Computed values

1. monoclinic zirconia, (Y_Zr + Nb_Zr) complex, lowest-energy configuration for each charge state: HSEsol (remark: the supercell may bias an open shell's anisotropy; not checked against measurements) lowest principal value of the defect elastic dipole, q = +1, Fermi energy at the valence-band maximum (expansion positive) 0.2 eV, intermediate principal value of the force dipole tensor (elastic dipole, positive for dilation of the crystal) in the +1 charge state, EF at the valence band top 1.9 eV, highest principal component of the elastic dipole tensor, P_max (charge state +1, Fermi level at the valence band maximum, positive for expansion of the host) 3.7 eV
2. sapphire (alumina), (Mg_Al + Mg_Al) complex, lowest-energy configuration for each charge state: HSE06 hybrid DFT (remark: the supercell may bias an open shell's anisotropy; not checked against measurements) P_min (q = 0), lowest principal value of the elastic dipole tensor Pij (P > 0 for expansion) 10.0 eV, intermediate eigenvalue of the elastic dipole tensor in charge state 0 (positive for lattice expansion) 18.6 eV, highest principal component of the elastic dipole tensor, P_max (charge state 0, positive for expansion of the host) 21.2 eV
3. HfO2 (Pca21), C on O's site next to Y on Hf's site, in its lowest form at each charge: r2SCAN meta-GGA (remark: not checked against measurements) lowest principal value of the defect elastic dipole, q = -1, Fermi energy at the valence-band maximum (expansion positive) 7.2 eV, intermediate principal value of the force dipole tensor (elastic dipole, positive for dilation of the crystal) in the -1 charge state, EF at the valence band top 12.5 eV, highest principal component of the elastic dipole tensor, P_max (charge state -1, Fermi level at the valence band maximum, positive for expansion of the host) 24.7 eV
4. AlN (aluminum nitride), (S_N + Ga_Al) complex, lowest-energy configuration for each charge state: r2SCAN meta-GGA (remark: not checked against measurements) lowest principal value of the defect elastic dipole, q = -1, Fermi energy at the valence-band maximum (expansion positive) 23.6 eV, intermediate principal value of the force dipole tensor (elastic dipole, positive for dilation of the crystal) in the -1 charge state, EF at the valence band top 27.4 eV, highest principal component of the elastic dipole tensor, P_max (charge state -1, Fermi level at the valence band maximum, positive for expansion of the host) 28.2 eV
5. 4H-silicon carbide, (Si_C + Ga_Si) complex, lowest-energy configuration for each charge state: DD-r2SCAN (remark: not checked against measurements) P_min (q = 0), lowest principal value of the elastic dipole tensor Pij (P > 0 for expansion) 18.7 eV, intermediate eigenvalue of the elastic dipole tensor in charge state 0 (positive for lattice expansion) 29.8 eV, highest principal component of the elastic dipole tensor, P_max (charge state 0, positive for expansion of the host) 30.9 eV